Q: What does r²SCAN with half a core hole give for an O atom (of a hydroxyl; neighbours Ga at 1.88 Å (which has 5 O), Zn at 1.96 Å (4 O); H at 1.002 Å; 1.0 Å from the defect) at interstitial H (charge +1; as a hydroxyl; nearest metals Zn at 2.3 Å, Ga at 2.3 Å, Zn at 2.8 Å, Ga at 2.9 Å and Ga at 3.0 Å) in amorphous oxide with a metal composition of In:Ga:Zn = 1:3:2 (spectrum broadened by 1 eV, photon energies calibrated using the experimental ZnO peak) (remark: such values missed their lab check; a learned potential made the glass; includes a lasting rearrangement of the glass)?
A: The photon energy at which the O K-edge absorption cross section first reaches 0.25 Mb is 534.33 eV, the center of gravity of the O K-edge absorption from 528 to 548 eV is 540.21 eV and the X-ray energy at which the O K-edge absorption has its only peak is 540.6 eV.

Q: What does LAK with a full core hole on r²SCAN geometries give for an O atom (neighbours Zn at 1.88 Å (which has 4 O), Zn at 1.95 Å (4 O), Zn at 1.97 Å (4 O), Zn at 2.34 Å (5 O)) in amorphous GaZnO_x (Ga/Zn = 1/5) (no defects, quench #2, broadening = 1 eV, energy calibrated to expt. ZnO peak) (remark: such values missed their lab check; a learned potential made the glass)?
A: The photon energy at which the O K-edge absorption cross section first reaches 0.25 Mb is 531.81 eV, the center of gravity of the O K-edge absorption from 528 to 548 eV is 538.35 eV, the O K-edge XANES peak energy (peak 1 of 2) is 534.5 eV and the O K-edge NEXAFS peak energy (2nd peak out of 2) is 544.5 eV.